HfTeSe (C2/m) | MS-PBEl | density of states within about 0.2 eV of the Fermi energy 0.090 states/eV per atom
ZnCuIr2 (P4mm) | r²SCAN | density of states within about 0.2 eV of the Fermi energy 0.685 states/eV per atom | mean carrier speed at the Fermi energy 3.765 10⁵ m/s
Ti4ZnInN2 (P-6m2) | GGA-PBEsol | density of states within about 0.2 eV of the Fermi energy 0.469 states/eV per atom | Voigt–Reuss–Hill shear modulus 100.7 GPa | VRH Young's modulus 246.6 GPa | elastic constant C11 283.1 GPa | elastic constant C12 64.80 GPa | elastic constant C13 96.70 GPa
YNi2B2C (yttrium nickel borocarbide) (I4/mmm) | HSE | density of states within about 0.2 eV of the Fermi energy 0.380 states/eV per atom
V2ZrHfSi2 (I4mm), lattice fixed to that of HfZrNb2Si2 | SCAN | density of states within about 0.2 eV of the Fermi energy 0.562 states/eV per atom
Au6ZrSc (P4/mmm), lattice fixed to that of ScZrRh6 | HSE12 | density of states within about 0.2 eV of the Fermi energy 0.542 states/eV per atom
HfAuCuAl (F-43m), on the lattice of HfIrCuAl | r²SCAN | density of states within about 0.2 eV of the Fermi energy 0.288 states/eV per atom | mean carrier speed at the Fermi energy 7.794 10⁵ m/s | Drude plasma energy ħω_p averaged over directions 5.732 eV | direction-averaged ρλ 12.73 10⁻¹⁶ Ω m²
IrTaTi2 (P4_2/mmc) | GGA-PBEsol | density of states within about 0.2 eV of the Fermi energy 1.033 states/eV per atom | Voigt–Reuss–Hill shear modulus 68.28 GPa | VRH Young's modulus 184.7 GPa | elastic constant C11 327.7 GPa | elastic constant C12 148.8 GPa | elastic constant C13 138.6 GPa